compound, space group, theory, average of the 6 shortest interatomic distances from the Na site [Å]
monoclinic BiNa₂O₄Sb, C2, r²SCAN, 2.570
Na2SiSe3, P21/c, HSE06, 3.105
BaNaBiS3, P21/m, r²SCAN, 2.781
NaLu2NbO6, P21/c, GGA-PBEsol, 2.343